| Compound | Symmetry | Case | Functional | Remark | Result |
|---|---|---|---|---|---|
| C2As2Te | - | sheet | GGA-PBE | - | density of states within about 0.4 eV of the Fermi energy 0.231 states/eV per atom |
| NbWMo2S8 | Pmm2 | neutral S-on-Mo antisite (site 1 of 2), 24-atom cell | PBE+D3(BJ) | - | density of states within about 0.4 eV of the Fermi energy 0.382 states/eV per atom |
| TaTi3Ge2Si6 | C2, monoclinic | - | r2SCAN meta-GGA | - | density of states within about 0.4 eV of the Fermi energy 0.268 states/eV per atom; ΔH_mix relative to Ti2GeSi3 (C2) and Ta2GeSi3 (C2) -14.51 meV per atom |
| Ir4In5Ga3 intermetallic | P-43m, cubic | - | r2SCAN meta-GGA | - | density of states within about 0.4 eV of the Fermi energy 0.456 states/eV per atom |
| chromium disilicide (CrSi2) | I4/mmm, tetragonal | neutral Cr_Si, calculated in a cell of 27 atoms | GGA-PBE | - | density of states within about 0.4 eV of the Fermi energy 0.324 states/eV per atom; spin polarisation in the vicinity of the Fermi level 43.24 %; M_tot per cell 2.087 μ_B; largest on-site spin moment 2.058 μ_B |
| FeNiB (iron nickel boride) | Amm2, orthorhombic | Pt_Ni (site 2 of 3), 1 of 8 replaced | GGA-PBE | - | density of states within about 0.4 eV of the Fermi energy 0.819 states/eV per atom; spin polarisation in the vicinity of the Fermi level -33.81 %; M_tot per cell 16.17 μ_B; largest on-site spin moment 2.048 μ_B |
| Mo3Sb7 | Im-3m | Ge substituting for Sb (7-fold site), 1 in 28 | DFT-LDA | doubtful | density of states within about 0.4 eV of the Fermi energy 0.729 states/eV per atom |
| Mg2Cd2SeTe3 | Pmmm, orthorhombic | - | GGA-PBEsol | - | density of states within about 0.4 eV of the Fermi energy 0.176 states/eV per atom |
| Hf4TiC5 (hafnium titanium carbide) | R-3m, rhombohedral | neutral V_Ti, calculated in a cell of 40 atoms | vdW-DF-C09 | - | density of states within about 0.4 eV of the Fermi energy 0.252 states/eV per atom |
| PtPdSi (platinum palladium silicide) | I-4m2, tetragonal | - | r2SCAN meta-GGA | - | density of states within about 0.4 eV of the Fermi energy 0.407 states/eV per atom |
| NbSSe | P-6m2, hexagonal | - | DFT-LDA | doubtful | density of states within about 0.4 eV of the Fermi energy 0.688 states/eV per atom |
| KNa intermetallic | Pm-3m, cubic | - | GGA-PBEsol | - | density of states within about 0.4 eV of the Fermi energy 0.609 states/eV per atom |